Calculated properties

| crystal | method | result |
|---|---|---|
| the gas-phase ligand exchange ScBr3 + Al(CH3)3 → Sc(CH3)Br2 + Al(CH3)2Br | ωB97X-D3(BJ) | newly formed Sc–C bond distance in product 1 2.13 angstrom; Sc-C Mayer BO (bond formed, product 1) 1.09; Hirshfeld charge of Sc in the first product 0.67 e; length of the newly formed Al–Br bond in the second product 2.27 angstrom; Mayer's bond order for the new aluminum-bromine bond in the second-listed product 1.12; net charge on Al in the second product from Hirshfeld population analysis 0.55 e |
| gaseous ScEt3 | PBE0-D3(BJ) | distance from the central Sc to the ligand C atom 2.175 angstrom; q(Sc) of the central atom, IAO 1.30 e; Bader charge of the central Sc atom 1.83 e |
| gaseous Sc(nPr)3 | PBE0-D3(BJ) | distance from the central Sc to the ligand C atom 2.189 angstrom; q(Sc) of the central atom, IAO 1.24 e; Bader charge of the central Sc atom 1.83 e |